Computed values

compound & system & theory & remark & average first-shell distance around fluorine [Å] & shortest F nearest-neighbor distance [Å] & longest F nearest-neighbor bond length [Å] & displacement of the F atom from its ideal lattice site [Å] & average bond length of the replaced host atom before doping [Å] & mean lattice strain Δa/a on cell relaxation [%] \\
\hline
P6_3mc GaN with a substitutional F_N concentration of 6.1×10²⁰ cm⁻³ (1.39% of N sites) & periodic array of neutral dopants, at the undoped r2SCAN lattice, site symmetry m & r2SCAN & not checked against measurements; another form is close in energy, and other methods may prefer it & 2.200 & 1.911 & 2.488 & 0.85 & 1.948 & 0.121 \\